{"compound": "TaCo2Al5", "space_group": "I4/mmm", "method": "HSE06", "stiffness matrix element C33 [GPa]": 283.0, "stiffness matrix element C44 [GPa]": 121.0, "ν_VRH": 0.201, "vL (polycrystal) [km s⁻¹]": 6.947, "transverse elastic wave velocity in the polycrystal [km s⁻¹]": 4.251, "ΘD (elastic) [K]": 587.9}
{"compound": "InNi2CuSb", "space_group": "#156", "method": "r2SCAN", "stiffness matrix element C33 [GPa]": 204.9, "stiffness matrix element C44 [GPa]": 51.42, "ν_VRH": 0.318, "vL (polycrystal) [km s⁻¹]": 4.731, "transverse elastic wave velocity in the polycrystal [km s⁻¹]": 2.446, "ΘD (elastic) [K]": 325.1}
{"compound": "Ta2W2Cu", "space_group": "I4/mmm", "method": "PBEsol", "stiffness matrix element C33 [GPa]": 306.3, "stiffness matrix element C44 [GPa]": 99.73, "ν_VRH": 0.342, "vL (polycrystal) [km s⁻¹]": 4.630, "transverse elastic wave velocity in the polycrystal [km s⁻¹]": 2.267, "ΘD (elastic) [K]": 303.0}
{"compound": "ZnCu2CdSc4", "space_group": "#166", "method": "r2SCAN", "stiffness matrix element C33 [GPa]": 160.1, "stiffness matrix element C44 [GPa]": 35.60, "ν_VRH": 0.294, "vL (polycrystal) [km s⁻¹]": 5.082, "transverse elastic wave velocity in the polycrystal [km s⁻¹]": 2.745, "ΘD (elastic) [K]": 344.4}
{"compound": "Al4Pd5La", "space_group": "#123", "method": "PBEsol", "stiffness matrix element C33 [GPa]": 241.1, "stiffness matrix element C44 [GPa]": 65.57, "ν_VRH": 0.339}
{"compound": "Zr4TiC2Se", "space_group": "P-6m2", "method": "r2SCAN", "stiffness matrix element C33 [GPa]": 240.1, "stiffness matrix element C44 [GPa]": 88.35, "ν_VRH": 0.222, "vL (polycrystal) [km s⁻¹]": 6.403, "transverse elastic wave velocity in the polycrystal [km s⁻¹]": 3.830, "ΘD (elastic) [K]": 490.1}
{"compound": "Nb2WV2", "space_group": "#166", "system": "using the V2WMn2 cell parameters", "method": "PBEsol", "stiffness matrix element C33 [GPa]": 543.8, "stiffness matrix element C44 [GPa]": 105.4, "ν_VRH": 0.414, "vL (polycrystal) [km s⁻¹]": 6.584, "transverse elastic wave velocity in the polycrystal [km s⁻¹]": 2.523, "ΘD (elastic) [K]": 368.4}
{"compound": "NiAu5Sb", "space_group": "#123", "system": "using the Au5NiAs cell parameters", "method": "PBEsol", "stiffness matrix element C33 [GPa]": 208.0, "stiffness matrix element C44 [GPa]": 56.21, "ν_VRH": 0.408, "vL (polycrystal) [km s⁻¹]": 3.726}
{"compound": "Ag3PdSc4", "space_group": "#123", "method": "r2SCAN", "stiffness matrix element C33 [GPa]": 119.2, "stiffness matrix element C44 [GPa]": 42.64, "ν_VRH": 0.346, "vL (polycrystal) [km s⁻¹]": 4.620, "transverse elastic wave velocity in the polycrystal [km s⁻¹]": 2.239, "ΘD (elastic) [K]": 278.9}
{"compound": "W2TiSiC4", "space_group": "P3m1", "method": "r2SCAN", "stiffness matrix element C33 [GPa]": 356.3, "stiffness matrix element C44 [GPa]": 55.89, "ν_VRH": 0.359, "vL (polycrystal) [km s⁻¹]": 6.093, "transverse elastic wave velocity in the polycrystal [km s⁻¹]": 2.854, "ΘD (elastic) [K]": 415.2}
{"compound": "Mo2W3Ta2", "space_group": "#166", "method": "r2SCAN", "stiffness matrix element C33 [GPa]": 384.2, "stiffness matrix element C44 [GPa]": 138.8, "ν_VRH": 0.309, "vL (polycrystal) [km s⁻¹]": 5.196, "transverse elastic wave velocity in the polycrystal [km s⁻¹]": 2.730, "ΘD (elastic) [K]": 358.5}
{"compound": "GaAlAu2O4", "space_group": "#166", "system": "using the Ag2AlGaO4 cell parameters", "method": "PBEsol", "stiffness matrix element C33 [GPa]": 484.2, "stiffness matrix element C44 [GPa]": 31.45, "ν_VRH": 0.340, "vL (polycrystal) [km s⁻¹]": 5.256, "transverse elastic wave velocity in the polycrystal [km s⁻¹]": 2.586, "ΘD (elastic) [K]": 383.7}
{"compound": "Zn2Mg2Se3Te", "space_group": "#156", "method": "PBEsol", "stiffness matrix element C33 [GPa]": 95.90, "stiffness matrix element C44 [GPa]": 13.77, "ν_VRH": 0.342, "vL (polycrystal) [km s⁻¹]": 4.121, "transverse elastic wave velocity in the polycrystal [km s⁻¹]": 2.020, "ΘD (elastic) [K]": 229.0}
{"compound": "PbY2", "space_group": "#129", "system": "using the Y2Sb cell parameters", "method": "r2SCAN", "stiffness matrix element C33 [GPa]": 159.1, "stiffness matrix element C44 [GPa]": 38.57, "ν_VRH": 0.249, "vL (polycrystal) [km s⁻¹]": 4.091, "transverse elastic wave velocity in the polycrystal [km s⁻¹]": 2.365, "ΘD (elastic) [K]": 256.5}
{"compound": "Ge2SiC", "space_group": "R3m", "method": "PBEsol", "stiffness matrix element C33 [GPa]": 245.8, "stiffness matrix element C44 [GPa]": 46.10, "ν_VRH": 0.290, "theoretical Vickers hardness (Hv, empirical model) [GPa]": 7.251, "vL (polycrystal) [km s⁻¹]": 5.793, "transverse elastic wave velocity in the polycrystal [km s⁻¹]": 3.153}
{"compound": "AgRaSF", "space_group": "#129", "method": "r2SCAN", "stiffness matrix element C33 [GPa]": 70.29, "stiffness matrix element C44 [GPa]": 31.27, "ν_VRH": 0.309, "vL (polycrystal) [km s⁻¹]": 3.515, "transverse elastic wave velocity in the polycrystal [km s⁻¹]": 1.849, "ΘD (elastic) [K]": 218.4}